Q: What does transition-state theory on r²SCAN+rVV10 give for MoCl5 adsorbed on a full inhibitor layer of pyrrole (bound by pyrrole → C4H4N* + ½ H2; 3.9 per nm²), less one molecule per cell, on pristine (100) surface of TiN (1.78 nm² cell) (remark: not checked against measurements; with estimated vibrations)?
A: The Arrhenius E_des for intact molecular desorption at 400 °C is 2.87 eV, the log10 of the pre-exponential for desorption of the adsorbed molecule without reaction, in s⁻¹, at 400 °C is 19.3, the log10(k_des/s⁻¹) for molecular desorption at 250 °C is -8.4, the log10(k_des/s⁻¹) for molecular desorption at 400 °C is -2.2 and the log10(k_des/s⁻¹) for molecular desorption at 550 °C is 1.7.

Q: What does ωB97M-V//ωB97X-D3(BJ) give for CO⁺ formation by elimination of neutral Cu(CO) from gas-phase Cu(CO)2⁺ (remark: not checked against measurements)?
A: The energy change on dissociation at 0 K is 9.39 eV.

Q: What does B2GP-PLYP-D3(BJ)//ωB97X-D3(BJ) give for the gas-phase dissociative electron attachment e⁻ + Al(CH2tBu)Cl2 → AlCl2 + CH2tBu⁻ (remark: not checked against measurements)?
A: The thermodynamic energy threshold E_thr at 0 K is 3.35 eV.

Task: estimate the ωB97M-V/C-PCM//B3LYP-D4 result for the Si-N bond-breaking reaction in wet etching of silicon nitride by aqueous F⁻ (cluster model SiF3-NHSiH3) (3 further explicit waters, etchant at 1 mol/L, associative path) (remark: this method missed its lab check; ωB97M-V's Si-N barriers are far below those from measured etch rates).
Answer: ΔG‡ at 25 °C (maximum rise in G from the reactants or any prior minimum) 48.4 kJ/mol and per-bond log10 TST rate (rate in s⁻¹) for 1 M etchant at T = 25 °C 4.3

Q: What does r²SCAN + T-matrix and Boltzmann transport give for C-site Cr in 4H-silicon carbide (4H polytype, quasi-cubic (k) C site, charge +1, 3 unpaired electrons, Cr relaxed off the site, like an interstitial beside a vacancy, no free-carrier scattering, averaged over directions) (remark: this method missed its lab check on dopants that give free carriers; the defect's scattering is probably a little low; leaves out scattering by the defect's spin or reorientation; rough, as it's largely extrapolated to long waves)?
A: The lattice thermal conductivity at 300 K for a defect concentration of 1 × 10²¹ cm⁻³ is 61.5 W/m-K.

Task: estimate the r2SCAN result for Mn in an interstitial position in beta-silicon nitride (space group P6_3/m) (in the lowest form on its migration path) (remark: the supercell may bias an open shell's anisotropy; a doubtful electronic state; not checked against measurements).
Answer: lowest eigenvalue of the elastic dipole tensor in charge state 0 (positive for lattice expansion) 0.6 eV, intermediate eigenvalue of the elastic dipole tensor in charge state 0 (positive for lattice expansion) 0.9 eV and elastic dipole tensor, max. principal value (q = 0, > 0 for expansion) 12.2 eV

Q: What does ωB97M-V//ωB97X-D3(BJ) give for the gas-phase dissociation HfCpBr⁻ → HfBr⁻ + Cp (remark: not checked against measurements)?
A: The energy change on dissociation at 0 K is 4.79 eV.

Task: estimate the r2SCAN result for Hf0.5Zr0.5O2 (polar orthorhombic, Pca2_1) co-doped with Al on 6.25% and Sc on 6.25% of cation sites, with charge-compensating vacancies on 3.12% of the O sublattice (stress-free, one quasi-random Hf14Zr14Al2Sc2O62 cell, lowest unconstrained path found for polarization reversal in 32 formula units) (remark: not checked against measurements; a more distorted form of the stress-free polar phase is lower; its saddle is one of uniform reversal).
Answer: energy barrier for polarization reversal 44.2 meV per formula unit

Task: estimate the RPBE//rev-vdW-DF2 result for the reaction Ru(C2H5)Cp(CO)2* + O* → Ru(C2H4)Cp(CO)2* + OH* on Ru(0001) precovered with 7.5 O per nm² (1.59 nm² cell) (remark: an adsorbed state may be short-lived).
Answer: activation energy relative to the separately adsorbed reactants 1.87 eV

Q: What does BEEF-vdW + harmonic transition-state theory on rescaled rev-vdW-DF2 geometries and vibrations give for inward diffusion of O at the Cu(110) surface (1.8 O atoms/nm², from its most stable site up to 2.15 Å deep to that 2.15 to 4.3 Å deep)?
A: The log₁₀ rate constant (s⁻¹) at 200 °C is 6.2, the log₁₀ rate constant (s⁻¹) at 300 °C is 7.4 and the log₁₀ rate constant (s⁻¹) at 400 °C is 8.2.

Task: estimate the r2SCAN result for C interstitial at the asymmetric Σ75 (3 -4 0)/(2 -11 10) grain boundary in bcc Mo (52.2°) (site ranked 26 of 140 from the most stable by a learned potential, 0.67 solute atoms per nm²) (remark: not checked against measurements).
Answer: segregation energy relative to the most stable bulk Mo site (negative = bound) -1.56 eV

Q: What does RPBE//rev-vdW-DF2 give for the reaction chain-C6* → CCCC* + C2* on Si-terminated C54-TiSi2(111) (chain-C6: a chain of bare carbon atoms) (remark: not checked against measurements; the surface itself rearranges)?
A: The Δ_rE for separately adsorbed species is 0.70 eV.

Task: estimate the LAK on r²SCAN geometries result for an In atom (bonded to 6 O; 3.80 Å from the defect) at an O vacancy holding one H (charge -1; as H on metal; the missing O was bonded to 2 Ga and 1 Zn; nearest metals Zn at 1.7 Å, Ga at 1.7 Å, Ga at 2.9 Å, Ga at 3.5 Å and In at 3.8 Å) in InGaZnO4 in a low-density amorphous state at 4.75 g/cm³ (remark: such values missed their lab check, which had only other elements; a learned potential made the glass; metals trap two of the electrons, and in HSE06 such forms are almost never as stable as charge +1).
Answer: ¹¹⁵In quadrupolar coupling constant C_Q 108 MHz

Q: What does PBEsol give for the perovskite polymorph of CaTiO3 ((001) film clamped to the lattice of SrVO3, space group P21/m, pseudocubic axes a ≤ b, single domain at 0 K and fixed strain) (remark: the same calculation in r2SCAN+rVV10 missed its lab check; a very soft mode makes the permittivity uncertain normal to the film; functionals disagree over twofold along one direction; its symmetry isn't settled; r2SCAN+rVV10 overestimates undoped CaTiO3's permittivity)?
A: The lower bound on the mean static permittivity is 1700, the total (electronic + ionic) out-of-plane dielectric constant is 1100, the ε_s along a is 4460, the lower bound on the static permittivity along b is 3000 and the static ε_r along c is 1070.

Task: estimate the HSE06 result for V_O defect in the interface region of Si2N2O on Si(001) (2.8 Å into the amorphous Si2N2O from interface 2, at a site bonded to 2 Si) (remark: one site in one model).
Answer: net spin magnetic moment in charge state +1 1 Bohr magnetons, nearest Si–Si spacing across the vacancy for q = +1 4.34 Å and maximum on-site spin moment from Hirshfeld partitioning, on Si, charge state +1 0.56 Bohr magnetons

Q: What does transition-state theory on PBE0-D3(BJ) give for the gas-phase reaction Zn(OiPr)2 + HF → ZnF(OiPr) + iPrOH (remark: not checked against measurements; the saddle lies below the separated products; the reactants first form a complex; the barrier from the reactants' complex may be much higher; at the collision or kT/h limit)?
A: The log10 of the pseudo-first-order rate constant in s⁻¹ at 100 Pa of co-reactant and 300 °C is 6.9.

Task: estimate the PBEsol result for tetragonal P42/nmc Hf0.5Zr0.5O2 with Si substituting 6.25% of the cations (clamped to the polar phase's (001) plane at +1% biaxial strain, in its own lowest orientation, one quasi-random Hf15Zr15Si2O64 cell) (remark: not checked against measurements; the tetragonal cell is distorted, and is tetragonal only on average).
Answer: smallest of the three pseudocubic lattice parameters 5.015 Å, intermediate pseudo-cubic cell parameter 5.068 Å and long-axis lattice parameter of the pseudocubic cell 5.336 Å

Q: What does optB88-vdW//rev-vdW-DF2 give for Hf(NH2)Cl3(a) → Hf(NH2)Cl2(a) + Cl(a) on HfN(100)-Hf/N (remark: the same calculation in rev-vdW-DF2 missed its lab check; the program warned about an electronic state)?
A: The activation energy from the adsorbed reactant is 1.14 eV.

Task: estimate the PBEsol result for the clean GaN(10-10) surface with an adsorbed Ru_3 cluster (unreacted with the surface) (remark: the same calculation in r2SCAN+rVV10 missed its lab check; the flat form isn't level).
Answer: energy of the heaped or upright form less the flat-lying form 0.58 eV

Q: What does DD-PBE0 give for the +2 charge state of the peroxide created when holes self-trap in amorphous 1:1:2 In-Ga-Zn oxide (on atoms within a few Å of an O site at the top of the valence band, originally bonded to Ga at 1.84 Å, Zn at 1.91 Å, Zn at 1.97 Å, Fermi level at the conduction band minimum, against the perfect film) (remark: a learned potential made the glass; not checked against measurements, and a related check on crystals missed; one site in one model)?
A: The defect formation energy, q = +2 is 4.32 eV.

Q: What does HSE06 on r²SCAN geometries give for an O atom (bonded to 2 In and 1 Ga at 1.86 to 2.18 Å) in amorphous mixed oxide of indium, gallium and zinc in the atomic proportions 4:2:3 (defect-free, quenched sample 5) (remark: such values missed their lab check; a learned potential made the glass; the sign means little, as η is near 1)?
A: The ¹⁷O quadrupolar coupling constant C_Q is 2.46 MHz.

Q: What does harmonic transition-state theory on RPBE//rev-vdW-DF2 give for the elementary step SiBrCl2* + * → SiCl2* + Br* on TaSi2(10-12) with Si termination?
A: The log10 of the rate constant of the forward reaction in s⁻¹ at 200 °C is 10.8, the log10 of the rate constant of the forward reaction in s⁻¹ at 300 °C is 11.1, the log10 of the rate constant of the forward reaction in s⁻¹ at 400 °C is 11.3 and the log10 of the reverse reaction rate per site in s⁻¹ at unit coverages and 300 °C is 8.2.

Q: What does transition-state theory with Eckart tunneling on PBE0-D3(BJ)//ωB97X-D3(BJ) give for the gas-phase reaction WF6 + cyclo[NHSiH2NHSiH2] → W(NHSiH2NHSiH2F)F5 (second reactant: a molecular model of a silazane ring of two Si; surface modeled: silicon nitride) (remark: not checked against measurements; a structure keeps a stray imaginary mode; overstated, as the saddle lies below the reactants)?
A: The log₁₀[k_∞(100 °C)/(cm³ molec⁻¹ s⁻¹)] is -16.0, the log₁₀[k_∞(200 °C)/(cm³ molec⁻¹ s⁻¹)] is -15.8, the log₁₀[k_∞(300 °C)/(cm³ molec⁻¹ s⁻¹)] is -15.7 and the log₁₀[k_∞(400 °C)/(cm³ molec⁻¹ s⁻¹)] is -15.6.

Task: estimate the BEEF-vdW on rescaled rev-vdW-DF2 geometries result for Pt_Ru in RuAl(100) (Al-terminated, site depth 4.3 Å) (remark: the same calculation in rev-vdW-DF2 missed its lab check on pure metals).
Answer: Pt_Ru defect formation energy with chemical potentials from solid Pt and solid Ru -1.25 eV

Q: What does r2SCAN give for an O atom (bonded to 2 In and 2 Zn at 1.97 to 2.30 Å) in amorphous ternary oxide containing indium and zinc in a mole ratio of 1 to 1 (defect-free, quenched sample 4) (remark: such values missed their lab check; a learned potential made the glass)?
A: The ¹⁷O quadrupolar coupling constant C_Q is 2.09 MHz and the η (EFG) is 0.62.

Q: What does transition-state theory on r²SCAN+rVV10 give for the reaction Al-O + HBr → Al-Br + H-O of one molecule with one Al-O bond in a-Al2O3 (at one 1.74 Å bond picked as typical, with the attacked Al bonded to 4 O, and the leaving O to 3 Al at angles of 114° and 116° to the bond) (remark: not checked against measurements; a learned potential made the glass; other bonds change too; may be several orders of magnitude too high; the search is unsure in glasses with a metal; the highest of 2 saddles; the attacked bond doesn't fully break; a higher saddle may lie on the way; the search may have missed a lower form; no tunnelling or back reaction)?
A: The log10 per-bond rate (s⁻¹, equilibrated with 1 bar of gas, 25 °C) is -42.0.

Q: What does ωB97M-V/C-PCM//B3LYP-D4 with no outer waters and a literature proton hydration energy give for the aqueous equilibrium [Ta(OH)3(H2O)3]²⁺ ⇌ [Ta(OH)4(H2O)2]⁺ + H⁺ (remark: the same calculation in ωB97M-V/SMD missed its lab check)?
A: The pK_a at 25 °C is -15.5.

Task: estimate the PBE0-D3(BJ) result for gaseous Nb(O)H3.
Answer: permanent dipole moment 2.35 D, HOMO level -9.15 eV, calculated HOMO-LUMO energy gap 6.35 eV, E_ZPVE 58.2 kJ/mol, S° at T = 298 K 256 J/(mol K) and harmonic vibrational frequency of the most intense IR band 1806 1/cm

Task: estimate the ωB97M-V//ωB97X-D3(BJ) result for the gas-phase dissociative ionization e⁻ + Rh(NH2)3 → Rh(NH2)2 + NH2⁺ + 2 e⁻ (remark: not checked against measurements).
Answer: thermodynamic energy threshold E_thr at 0 K 13.81 eV

Task: estimate the transition-state theory on HSE06-D3(BJ)//r²SCAN+rVV10 result for the reaction Ru(tmm)(CO)3 → Ru(tmm)(CO)2* + CO (Ru(tmm)(CO)3 = tricarbonyl(trimethylenemethane)ruthenium) at a full inhibitor layer of trimethoxy(propyl)silane (bound by Si(nPr)(OMe)3 + H* → SiC5H13O2* + CH4O; 2.3 per nm²) on hydroxylated monoclinic ZrO2 (-111) surface with a bridging OH density of 4.5 nm⁻² (1.33 nm² cell, gas at 10 Pa) (remark: not checked against measurements; from a constrained structure, not a true saddle; the final products' energy is unknown; with estimated vibrations).
Answer: lg(r_net / s⁻¹) per site, competing pathways excluded, T = 150 °C -61.7, lg(r_net / s⁻¹) per site, competing pathways excluded, T = 250 °C -50.1 and lg(r_net / s⁻¹) per site, competing pathways excluded, T = 350 °C -42.1

Q: What does scalar-relativistic PBE0 give for the Mg + Re system (two neutral atoms in free space) (lowest electronic state found, relative to the separate atoms) (remark: not checked against measurements; lacks spin-orbit coupling, which matters here)?
A: The V(r = 0.9 Å) is 167.4 eV, the V(r = 1 Å) is 109.1 eV, the V(r = 1.1 Å) is 71.44 eV, the V(r = 1.2 Å) is 46.77 eV, the V(r = 1.3 Å) is 31.29 eV and the V(r = 1.4 Å) is 21.46 eV.

Q: What does r²SCAN-D4/SMD//B3LYP-D4 with no outer waters give for the aqueous conversion of [Fe(HP2O7)(OH)(H2O)3]⁻ (octahedral, sextet, ligand bound by 2 phosphoryl O, protonated at phosphoryl O) to [Fe(P2O7)(H2O)4]⁻ (octahedral, sextet, ligand bound by 2 phosphoryl O) (balanced by liquid water; ligand, in any protonation state: pyrophosphate) (remark: not checked against measurements)?
A: The standard Gibbs energy change (ΔG°, 25 °C) is 2.5 kJ/mol.